DFT results

Task: estimate the DFT (r2SCAN) result for Y replacing Al (Y_Al) in zinc-blende AlP (neutral).
Answer: Y off-centering distance d_off 0.01 Å

Task: estimate the PBEsol ΔSCF on r²SCAN+rVV10 geometries result for an O atom (in C3H9AlNO; bonded to C and Al; accepting 2 H bonds from N) of the adsorbed product of the step N-AlMe(OiPr)* + NH3 → N-Al(NH2)(OiPr)* + CH4 (earlier: AlMe2(OiPr) monomer binds at N-H and loses Me as CH4) on AlN(10-10) with coadsorbed NH2 and H, one on each first-layer Al and N atom, respectively (coverage 1.08 per nm²) (remark: not checked against measurements; the product may have lower forms).
Answer: ΔEB(O 1s) relative to gas-phase Al(CH3)2(OiPr) (O bonded to C and Al) -1.49 eV

Task: estimate the DFT (r2SCAN) result for an O atom (bonded to 1 In, 1 Ga and 1 Zn; 3.32 Å from the defect) at an O vacancy holding one H (charge -1; as H on metal; the missing O was bonded to 2 Ga and 1 Zn; nearest metals Ga at 1.8 Å, Ga at 1.9 Å, Zn at 2.4 Å, Zn at 3.1 Å and Zn at 3.3 Å) in InGaZnO4 (amorphous, low density, 5.24 g/cm³) (remark: such values missed their lab check; a learned potential made the glass; metals trap two of the electrons, and in HSE06 such forms are almost never as stable as charge +1).
Answer: oxygen-17 quadrupolar coupling C_Q 5.38 MHz and asymmetry parameter η of the electric field gradient tensor 0.75

Task: estimate the LAK + Boltzmann transport with a constant mean free path result for CaCu2Sn2 (C2/m, no. 12) (r2SCAN structure, axes b < c < a) (remark: not checked against measurements).
Answer: [ρ(B) − ρ(0)]/ρ(0) (orbital, B ⊥ J, mean of three axes, Bλ = 100 T nm) 1.2 %, [ρ(B) − ρ(0)]/ρ(0) (orbital, B ⊥ J, mean of three axes, Bλ = 1000 T nm) 33 %, orbital LMR at B × MFP = 100 T nm (mean of three axes) 0.46 % and orbital LMR at B × MFP = 1000 T nm (mean of three axes) 14 %